{"formula": "Ca3SnI8", "sg": "R-3m", "xc": "r2SCAN + SOC", "bandgap (r2SCAN, SOC included) [eV]": 2.18}
{"formula": "NaLaGa4S8", "sg": "Fddd, #70", "xc": "r2SCAN + SOC", "bandgap (r2SCAN, SOC included) [eV]": 2.57}
{"formula": "CsTlTiBr6", "sg": "P312, #149", "xc": "r2SCAN + SOC", "bandgap (r2SCAN, SOC included) [eV]": 1.56}
{"formula": "K2Mg3S4", "sg": "P2/c", "xc": "r2SCAN + SOC", "bandgap (r2SCAN, SOC included) [eV]": 3.83}
{"formula": "Sr8PtSi2O14", "sg": "C2, #5", "xc": "r2SCAN + SOC", "bandgap (r2SCAN, SOC included) [eV]": 2.62}
{"formula": "ordered Rb0.375K0.625H", "sg": "R-3m, #166", "xc": "r2SCAN + SOC", "bandgap (r2SCAN, SOC included) [eV]": 3.38}
{"formula": "RbAuF2", "sg": "P63/mmc", "xc": "r2SCAN + SOC", "bandgap (r2SCAN, SOC included) [eV]": 3.32}
{"formula": "LaNb3O9", "sg": "P2_1/m, #11", "xc": "r2SCAN + SOC", "bandgap (r2SCAN, SOC included) [eV]": 3.07, "measured": "LaNb3O9 (perovskite): band gap 3.22 eV"}
{"formula": "FrH2", "sg": "C2/m, #12", "xc": "r2SCAN + SOC", "bandgap (r2SCAN, SOC included) [eV]": 2.53}
{"formula": "C7H5ClN4O", "sg": "P2_1/c, #14", "xc": "r2SCAN + SOC", "bandgap (r2SCAN, SOC included) [eV]": 3.72}
{"formula": "Ba2CaSi2O6", "sg": "R-3m, #166", "xc": "r2SCAN + SOC", "bandgap (r2SCAN, SOC included) [eV]": 3.71}
{"formula": "RbTl2PaTe4", "sg": "P2/m, #10", "xc": "r2SCAN + SOC", "bandgap (r2SCAN, SOC included) [eV]": 0.16}
{"formula": "Rb2AgRhF6", "sg": "Fm-3m, #225", "xc": "r2SCAN + SOC", "bandgap (r2SCAN, SOC included) [eV]": 1.88}
{"formula": "CH3CsN2O", "sg": "P2_12_12_1, #19", "xc": "r2SCAN + SOC", "bandgap (r2SCAN, SOC included) [eV]": 4.98}
{"formula": "K3YSc2Se6", "sg": "C2/m", "xc": "r2SCAN + SOC", "bandgap (r2SCAN, SOC included) [eV]": 1.76}
{"formula": "GeF3", "sg": "R-3, #148", "xc": "r2SCAN + SOC", "bandgap (r2SCAN, SOC included) [eV]": 4.79}
{"formula": "Na4CdP2", "sg": "R-3m, #166", "xc": "r2SCAN + SOC", "bandgap (r2SCAN, SOC included) [eV]": 1.18}
{"formula": "AcBr2F", "sg": "R3m, #160", "xc": "r2SCAN + SOC", "bandgap (r2SCAN, SOC included) [eV]": 4.61}
{"formula": "Ba4GeBr4", "sg": "C2/m, #12", "xc": "r2SCAN + SOC", "bandgap (r2SCAN, SOC included) [eV]": 0.72}
{"formula": "Pb4SnSe5", "sg": "R-3m, #166", "xc": "r2SCAN + SOC", "bandgap (r2SCAN, SOC included) [eV]": 0.05}
{"formula": "C14H11CdClN4S", "sg": "P-1, #2", "xc": "r2SCAN + SOC", "bandgap (r2SCAN, SOC included) [eV]": 2.41}
{"formula": "TaHTeSe", "sg": "R3m", "xc": "r2SCAN + SOC", "bandgap (r2SCAN, SOC included) [eV]": 1.31}
{"formula": "C7H6N4S3", "sg": "P21", "xc": "r2SCAN + SOC", "bandgap (r2SCAN, SOC included) [eV]": 1.22}
{"formula": "LiAg2AsO4", "sg": "I-4, #82", "xc": "r2SCAN + SOC", "bandgap (r2SCAN, SOC included) [eV]": 1.07}
{"formula": "C5H5CdIN6O", "sg": "P21/c", "xc": "r2SCAN + SOC", "bandgap (r2SCAN, SOC included) [eV]": 2.37}
{"formula": "CsAgCl2", "sg": "Cmcm", "xc": "r2SCAN + SOC", "bandgap (r2SCAN, SOC included) [eV]": 2.85, "measured": "optical gap 4.38 eV (powder, indirect, microcrystals grown with NaCl additive (Na/Ag = 0.5), Tauc plot)"}
{"formula": "La12SnGe4S28", "sg": "P1, #1", "xc": "r2SCAN + SOC", "bandgap (r2SCAN, SOC included) [eV]": 1.80}
{"formula": "lautarite Ca(IO3)2", "sg": "P21/c", "xc": "r2SCAN + SOC", "bandgap (r2SCAN, SOC included) [eV]": 4.06}
{"formula": "LaInO3", "sg": "P21/m", "xc": "r2SCAN + SOC", "bandgap (r2SCAN, SOC included) [eV]": 2.90}
{"formula": "Sr3H5At", "sg": "Cmcm, #63", "xc": "r2SCAN + SOC", "bandgap (r2SCAN, SOC included) [eV]": 2.84}
{"formula": "MgCd4O5", "sg": "I4/mmm", "xc": "r2SCAN + SOC", "bandgap (r2SCAN, SOC included) [eV]": 0.38}
{"formula": "Cs2RbAs", "sg": "P6_3/mmc, #194", "xc": "r2SCAN + SOC", "bandgap (r2SCAN, SOC included) [eV]": 0.26}